Simulation summary

formula  symmetry  system  method  remark  a_iso(²⁷Al) [MHz]  ²⁷Al anisotropic hyperfine constant b (A∥ = a + 2b) [MHz]
α-Al2O3  R-3c  pair made of carbon on the oxygen site and germanium on the aluminum site, charge +1, spin 1, about C1 symmetry, nucleus: Al with 5 O at 1.84 to 1.97 Å and 1 C at 1.98 Å, 1.98 Å from the atom with the most spin  r2SCAN on HSE06 geometries  the isotropic part lacks core polarization  12.5  4.77